Computed values

## Bi1 Ge2 Sb1 Te5 in P1, #1, P1 order with 56% unlike pairs
DFT-PBEsol results
formation energy: -0.1 eV/atom